At the r²SCAN+rVV10 level, C8H6N2O [P21/c, No. 14] shows a distance to the next valence band of 0.00 eV.
At the r²SCAN+rVV10 level, Rb2(C6HO4Cl2)2(C6H2O4Cl2)·6H2O [P-1, No. 2] shows a distance to the next valence band of 0.04 eV.
According to r²SCAN+rVV10, LiPaS3 [C2/m, No. 12] has a distance to the next valence band of 0.13 eV.
At the DFT-r2SCAN level, RbNaSb2O4 [C2] shows a distance to the next valence band of 1.06 eV.
At the DFT-r2SCAN level, Rb2AgNbO4 [I-4] shows a distance to the next valence band of 0.73 eV.
According to r²SCAN+U, CuCoPdO4 [Imma, No. 74] has a distance to the next valence band of 0.02 eV.
At the DFT-r2SCAN level, ivsite (Na3(HSO4)(SO4)) shows a distance to the next valence band of 0.00 eV.
At the r²SCAN+rVV10 level, C6H19N4O7P [P21] shows a distance to the next valence band of 0.00 eV.